Simulation summary

| Formula | Symmetry | Case | Method | Result |
|---|---|---|---|---|
| Hf3Nb2N5 | R-3m, No. 166 | under an applied pressure of 3 GPa | WC | density of states N(E) averaged over approximately E_F ± 0.2 eV 0.344 states/eV per atom |
| Tl2ZnSiS4 | C2/m, No. 12 | - | GGA-PBE | V/N 23.7 Å^3/atom |